formula & theory & remark & result \\
\hline
lone Li atom on a substrate-free pristine 1T-PtSe$_{2}$ single layer & rev-vdW-DF2 on r2SCAN+rVV10 geometries & not checked against measurements & barrier to pass through the sheet from where it lands 1.72 eV \\
lone Al atom on a substrate-free pristine 1T-HfS$_{2}$ single layer & HSE06+rVV10 on r2SCAN+rVV10 geometries & not checked against measurements; may not be converged & barrier to pass through the sheet from where it lands 3.57 eV \\
one Au atom on free-standing single-layer h-BN with a tetravacancy (one N and its three neighbours) having 6 H-terminated rim atoms, one H each & RPBE on r2SCAN+rVV10 geometries & not checked against measurements & barrier to pass through the sheet from where it lands 1.29 eV \\
isolated Ti atom on substrate-free 1H-TaS$_{2}$ single layer with a through-thickness S divacancy, one S atom missing from each face at the same lateral site & r2SCAN+rVV10 on rev-vdW-DF2 geometries & not checked against measurements; noisy, as this method makes the sheet falsely magnetic & barrier to pass through the sheet from where it lands 3.03 eV \\
one Fe atom on free-standing pristine monolayer 1T-SnS2 & RPBE on r2SCAN+rVV10 geometries & not checked against measurements; assumes that the spin changes freely & barrier to pass through the sheet from where it lands 1.84 eV \\
individual V atom on a substrate-free, vacancy-free h-BN single layer & r2SCAN+rVV10 & not checked against measurements; assumes that the spin changes freely & barrier to pass through the sheet from where it lands 5.03 eV \\
one K atom on a perfect GaS monolayer without a substrate & HSE06+rVV10 on r2SCAN+rVV10 geometries & not checked against measurements & barrier to pass through the sheet from where it lands 4.04 eV \\
isolated Na atom on substrate-free 1H-WSe$_{2}$ single layer with a through-thickness Se divacancy, one Se atom missing from each face at the same lateral site & RPBE on r2SCAN+rVV10 geometries & not checked against measurements & barrier to pass through the sheet from where it lands 5.29 eV \\
one Nb atom on free-standing monolayer h-BN with a single B vacancy & HSE06+rVV10 on r2SCAN+rVV10 geometries & not checked against measurements; assumes that the spin changes freely; leaving the opening costs more & barrier to pass through the sheet from where it lands 1.50 eV \\
single Ru atom on suspended single-layer 1H-MoTe$_{2}$ with one V_Te in the top face & rev-vdW-DF2 on r2SCAN+rVV10 geometries & not checked against measurements; from below, a trap on the path costs more to leave & barrier to pass through the sheet from where it lands (from above) 3.07 eV \\
one In atom on free-standing monolayer 1H-MoS2 with two S vacancies, one in each face and as close as they can be & r2SCAN+rVV10 & not checked against measurements & barrier to pass through the sheet from where it lands 4.25 eV \\
single Na atom on defective monolayer h-BN (free-standing, 4-atom vacancy: one B and its three first neighbours) & HSE06+rVV10 on r2SCAN+rVV10 geometries & not checked against measurements & barrier to pass through the sheet from where it lands 0.48 eV \\
single Hf atom on a pristine graphene monolayer without a substrate & rev-vdW-DF2 on r2SCAN+rVV10 geometries & not checked against measurements & barrier to pass through the sheet from where it lands 6.20 eV \\
one Ta atom on a perfect GaSe monolayer without a substrate & r2SCAN+rVV10 & not checked against measurements; a trap on the path costs more to leave; the highest hop lies on one face, not in the crossing & barrier to pass through the sheet from where it lands 0.06 eV \\
single Rh atom on freestanding monolayer 1H-MoS$_{2}$ with an O_S substitutional defect in the upper face & r2SCAN+rVV10 & not checked against measurements & barrier to pass through the sheet from where it lands (from above) 3.50 eV; barrier to pass through the sheet from where it lands (from below) 3.81 eV \\
Ta single atom on pristine 1H-phase NbS$_{2}$ monolayer, free-standing & RPBE on rev-vdW-DF2 geometries & not checked against measurements & barrier to pass through the sheet from where it lands 2.00 eV \\
single Ag adatom on suspended graphene with a 555-777 divacancy (3 pentagons, 3 heptagons) & RPBE on r2SCAN+rVV10 geometries & not checked against measurements & barrier to pass through the sheet from where it lands 6.35 eV \\
lone Al atom on a substrate-free pristine 1T-TiS$_{2}$ single layer & RPBE on r2SCAN+rVV10 geometries & not checked against measurements; assumes that the spin changes freely & barrier to pass through the sheet from where it lands 1.86 eV; barrier to pass through the sheet from its deepest site 1.90 eV \\
one Ti atom on a perfect InSe monolayer without a substrate & HSE06+rVV10 on r2SCAN+rVV10 geometries & not checked against measurements; a trap on the path costs more to leave; the highest hop lies on one face, not in the crossing; assumes that the spin changes freely & barrier to pass through the sheet from where it lands 0.04 eV \\
one Ni atom on a perfect InSe monolayer without a substrate & rev-vdW-DF2 on r2SCAN+rVV10 geometries & not checked against measurements; a trap on the path costs more to leave & barrier to pass through the sheet from where it lands 0.78 eV \\
single Bi atom on freestanding graphene with an alternating N/O-substituted divacancy of 4 rim atoms & r2SCAN+rVV10 & not checked against measurements; the highest hop lies on one face, not in the crossing & barrier to pass through the sheet from where it lands 1.57 eV \\
isolated Cr atom on suspended pristine bilayer SiO$_{2}$ (hexagonal) & rev-vdW-DF2 on r2SCAN+rVV10 geometries & not checked against measurements & barrier to pass through the sheet from where it lands 0.62 eV \\
W single atom on suspended monolayer h-BN with a single V_B defect & rev-vdW-DF2 on r2SCAN+rVV10 geometries & not checked against measurements; assumes that the spin changes freely; leaving the opening costs more & barrier to pass through the sheet from where it lands 1.24 eV \\
one Cr atom on free-standing graphene with a single C vacancy, at 2% biaxial tension & HSE06+rVV10 on r2SCAN+rVV10 geometries & not checked against measurements & barrier to pass through the sheet from where it lands 2.59 eV \\